Calculated properties

bare Ru(0001) surface, tricarbonyl(trimethylenemethane)ruthenium adsorbed on a full inhibitor layer of HCOOH (bound by HCOOH → CHO2* + ½ H2; 7.6 per nm²), less one molecule per cell,, 1.57 nm² surface unit cell, gas-phase pressure of 10 Pa
functional: transition-state theory on optB88-vdW//r2SCAN+rVV10
remark: not checked against measurements; the inhibitors move aside, over an unknown barrier; with estimated vibrations
log₁₀ of the equilibrium fractional surface coverage of the undissociated molecule at 250 °C, reactions excluded: -6.3

Sc-doped wurtzite GaN (50% of cations replaced), dopants in full columns along [0001], stress-free Ga₂₄Sc₂₄N₄₈ supercell, coherent polarization reversal via the layered hexagonal structure
functional: DFT-LDA
remark: not checked against measurements
polarisation switching barrier: 62.3 meV per formula unit
energy of the switched state referenced to the as-built state, dopants staying on the same sites: -0.1 meV per formula unit

a free-standing (100) film of 6 cation layers cut from polar orthorhombic (Pca21) Hf0.5Zr0.5O2, polar axis c, Hf and Zr in alternate planes, with 1 HF taken up on each face per 26 Å² cell
functional: PBEsol on r2SCAN+rVV10 geometries
remark: not checked against measurements; sensitive to the arrangement of H
ΔE_vac (P+ surface minus P− surface): -0.20 eV

amorphous oxide with a metal composition of In:Ga:Zn = 5:1:6, O atom (bonded to 3 In and 1 Zn; 2.53 Å from the defect) at interstitial H (charge -1; as a hydroxyl; nearest metals In at 2.2 Å, Zn at 2.4 Å, Zn at 2.5 Å, In at 2.5 Å and In at 2.9 Å)
functional: r2SCAN meta-GGA
remark: such values missed their lab check; a learned potential made the glass; metals trap two of the electrons, and in HSE06 such forms are almost never as stable as charge +1; includes a lasting rearrangement of the glass
¹⁷O quadrupole coupling C_Q (eQV_zz/h): 2.59 MHz
quadrupolar asymmetry: 0.60

rock salt GaN with Mg on 4.17% of the cation sites and Nb on 2.08% of the cation sites, stress-free, one quasi-random Ga45Mg2NbN48 cell
functional: DFT-LDA
remark: the same calculation in r2SCAN+rVV10 missed its lab check
ΔE vs. wurtzite (B4): 776.6 meV per formula unit

gaseous CrF5, name: chromium pentafluoride
functional: ωB97X-D3(BJ)
ZPE: 0.344 eV
lowest harmonic vibrational wavenumber: 85 cm^-1
ω_max (harmonic): 854 cm^-1

wurtzite Al₀.₆₇Sc₀.₃₃N doped with Mg on 12.5% of cation sites and charge-compensated by vacancies on 4.17% of the N sites, relaxed lattice parameters and positions (zero stress), one Al₂₆Sc₁₆Mg₆N₄₆ SQS, no configurational averaging
functional: r2SCAN meta-GGA
remark: not checked against measurements
unit-cell dimension a: 3.334 angstrom
c-axis lattice parameter: 4.918 angstrom

amorphous oxide with a metal composition of In:Ga:Zn = 3:1:1, Ga atom (with a share of the trapped electrons; neighbours O at 1.78, 1.92 and 2.02 Å; nearest metal Ga at 2.34 Å; 3.4 Å from the defect) at interstitial H (charge -1; as a hydroxyl; nearest metals Ga at 2.5 Å, In at 2.7 Å, In at 3.0 Å, In at 3.0 Å and In at 3.3 Å)
functional: r2SCAN ΔSCF
remark: not checked against measurements; a learned potential made the glass; it may ionize in a larger cell; metals trap two of the electrons, and in HSE06 such forms are almost never as stable as charge +1; includes a lasting rearrangement of the glass; without the cell's charged background, about 0.2 eV higher per unit of positive charge
E_B(Ga 2p) − ⟨E_B(Ga 2p, defect-free film)⟩: -0.87 eV

aqueous conversion of [La(H2O)9]³⁺ (tricapped trigonal prismatic, singlet) to [La(H2O)8]³⁺ (square antiprismatic, singlet), any H2O consumed or released counted as liquid water
functional: ωB97M-V/SMD//B3LYP-D4 with no outer waters
remark: not checked against measurements
standard Gibbs energy change (ΔG°, 25 °C): 7.3 kJ mol⁻¹

low-density a-InGaZnO₄ model with ρ = 4.75 g·cm⁻³, Zn atom (neighbours O at 1.92, 1.97 and 2.03 Å; nearest metal Ga at 2.87 Å; 3.82 Å from the defect) at an O vacancy holding one H (charge 0; as H on metal; the missing O was bonded to 1 Ga and 3 Zn; nearest metals Ga at 1.6 Å, Zn at 1.8 Å, Zn at 2.2 Å, Zn at 3.7 Å and Zn at 3.8 Å)
functional: HSE06 on r2SCAN geometries
remark: not checked against measurements; a learned potential made the glass; the isotropic part lacks core polarization; this form is never the stable one in HSE06
isotropic HFCC of ⁶⁷Zn: 139 MHz
⁶⁷Zn HFC tensor principal value of least magnitude: 129 MHz
principal value of A(⁶⁷Zn) with the second-largest magnitude: 133 MHz
⁶⁷Zn hyperfine coupling A_zz (largest-magnitude principal value): 155 MHz

a shorted capacitor of polar (Pca21) Hf0.5Zr0.5O2 (001) between Ti-ended TiC(111) electrodes, 8 cation planes thick, ordered alloy, rock-salt TiC strained to fit the film, abrupt single-domain model, polarization counted from cubic fluorite
functional: TASK on r2SCAN+rVV10 geometries
remark: not checked against measurements; the film became distorted at an interface
electric field in the film perpendicular to the interfaces (positive in the polarisation direction): -2.3 MV/cm

silicon dioxide (SiO₂), recoiling O atom, low-quartz structure, struck atom bound to 2 Si, 0 K box of 180 atoms, launched ca. 3° off the [0001̄] direction and 45° off a direct hit on a bonded atom, Si lying 1.1 Å ahead at a lateral offset of 1.2 Å
functional: r2SCAN molecular dynamics
remark: this method missed its lab check in oxides; from the kinematics of one head-on collision with a free atom
minimum incident H ion energy to transfer the threshold displacement energy (any surviving defect): 88.3 eV
minimum incident He ion energy to transfer the threshold displacement energy (any surviving defect): 30.8 eV
minimum incident B ion energy to transfer the threshold displacement energy (any surviving defect): 20.5 eV
minimum incident F ion energy to transfer the threshold displacement energy (any surviving defect): 19.8 eV
minimum incident Ar ion energy to transfer the threshold displacement energy (any surviving defect): 24.1 eV
minimum incident As ion energy to transfer the threshold displacement energy (any surviving defect): 34.0 eV

gallium(III) oxide (Ga₂O₃) (C2/m), β-Ga2O3 prototype, lattice parameters b < c < a, monoclinic angle β = 104°, equal biaxial tensile strains in (010), σ_⊥ = 0
functional: DFT (PBEsol)
remark: past the first instability in r2SCAN
average biaxial true stress at 8% equibiaxial strain: 20.9 GPa
average biaxial true stress at 9% equibiaxial strain: 22.0 GPa
average biaxial true stress at 9.5% equibiaxial strain: 22.0 GPa
average biaxial true stress at 10% equibiaxial strain: 22.0 GPa
average biaxial true stress at 12% equibiaxial strain: 21.5 GPa

electron-impact ion-pair formation from gas-phase WH₂F₃ giving WHF₃⁺ and H⁻
functional: CCSD(T)//ωB97X-D3(BJ)
remark: not checked against measurements
0 K thermochemical threshold energy: 10.07 eV

cubic indium(III) phosphide (F4̄3m), tin hopping between interstitial positions, path: the lowest for long-range travel, charge +2
functional: DFT (PBEsol)
migration barrier: 0.97 eV

C on S's site in free-standing monolayer 1T-HfS2
functional: rev-vdW-DF2
ground-state charge for electron chemical potential at midgap: 0.00 e

reaction Ta(HN(CH3)2)(N(CH3)2)4N* → Ta(N(CH3)2)4N* + HN(CH3)2* on N-terminated ε-TaN(10-11)
functional: harmonic transition-state theory on RPBE//rev-vdW-DF2
log10(k_1/s⁻¹), forward step, T = 200 °C: 8.2
log10(k_1/s⁻¹), forward step, T = 300 °C: 8.9
log10(k_1/s⁻¹), forward step, T = 400 °C: 9.4
log10 k_b (s⁻¹ per site, unit coverages) at 300 °C: -14.4

pristine Mo(110), B atom (in BCl; bonded to Cl, and to 4 Mo of the surface) of reacted BCl3 (split into BCl (on Mo) and 2 × Cl (on Mo)), θ = 0.89 nm⁻²
functional: r2SCAN on r2SCAN+rVV10 geometries
remark: other products may be lower
ground-state Bader charge of B: 0.12 e
atoms-in-molecules (AIM) charge on B with the core vacancy present and its charge counted: -0.73 e
ΔN_Bader of the adsorbate (core-hole state minus ground state, overestimates charge transfer): 1.39

non-crystalline HfO₂ with 6.7 surface OH groups per square nanometer, reaction O-H* + Ru(EtCp)2 → O-Ru(EtCp)* + EtCpH (Ru(EtCp)2 = bis(ethylcyclopentadienyl)ruthenium) at a full inhibitor layer of aniline (bound by aniline + OH* → C6H6N* + H2O; 4.2 per nm²), less one molecule per cell,, A = 1.19 nm² per cell
functional: r2SCAN+rVV10
remark: not checked against measurements; one patch of a glass that a learned potential made
reaction energy with the products still adsorbed, referenced to the separated reactants: 0.72 eV
ΔE_r for non-interacting reactants going to non-interacting products: 1.60 eV

polar orthorhombic (Pca21) HfO2 with uncompensated vacancies on 6.25% of the O sites, stress-free, Hf32O60 cell
functional: r2SCAN meta-GGA
remark: not checked against measurements
bulk modulus K (VRH): 202 GPa
VRH shear modulus: 113 GPa

polar orthorhombic ZrO₂ (space group Pca2_1) with compensating V_O on 1.56% of O sites and La on 6.25% of cation sites, the dopants filling adjacent cation planes normal to the b axis in turn, zero stress, Zr₃₀La₂O₆₃ supercell, single domain, axis 1 ∥ long axis, axis 3 ∥ P (fluorite reference)
functional: r2SCAN meta-GGA
remark: not checked against measurements
piezo coefficient d33: -2.1 pm/V
piezo coefficient d31: -5.1 pm/V
piezo coefficient d32: -2.4 pm/V
piezo coefficient d15: -6.4 pm/V
piezo coefficient d24: 8.3 pm/V
effective thin-film piezoelectric constant d33,f, clamped in plane, along c: -4.30 pm/V

Tc + Hg system (two neutral atoms in free space), lowest state found, E(AB) − E(A) − E(B)
functional: scalar-relativistic LDA
remark: not checked against measurements
potential energy of interaction with the atoms 1.5 Å apart: 31.85 eV
potential energy of interaction with the atoms 1.6 Å apart: 21.23 eV
potential energy of interaction with the atoms 1.8 Å apart: 8.645 eV
potential energy of interaction with the atoms 2 Å apart: 2.940 eV
potential energy of interaction with the atoms 2.2 Å apart: 0.602 eV
potential energy of interaction with the atoms 2.4 Å apart: -0.426 eV

I elimination from cyclo[CH(SiI₃)CHCHCHCH]* to give cyclo[CH(SiI₂)CHCHCHCH]* + I* on the Si-terminated (011) face of PtSi (b < a < c)
functional: harmonic transition-state theory on rev-vdW-DF2
remark: this method missed its lab check on barriers
log10(k_1/s⁻¹), forward step, T = 200 °C: 7.0
log10(k_1/s⁻¹), forward step, T = 300 °C: 8.1
log10(k_1/s⁻¹), forward step, T = 400 °C: 8.8
log10 k_b (s⁻¹ per site, unit coverages) at 300 °C: -2.7
common logarithm of the reaction probability per molecule striking the surface from the gas at 300 °C: 0.0

MnCl₂ (101̄4), reaction Mn* + NH3(g) → Mn(NH3)* at a top Mn atom (originally bonded to 5 Cl), surface area of 1.58 nm² per cell
functional: RPBE//r2SCAN+rVV10
remark: not checked against measurements
energy change on ligand uptake: -0.62 eV